DFT results

Zr3Ag3S8 in R-3m, Li_Ag (6-fold site), 1 in every 6 substituted
functional: r2SCAN+SOC
DOS within ~0.4 eV of EF: 0.211 states/eV per atom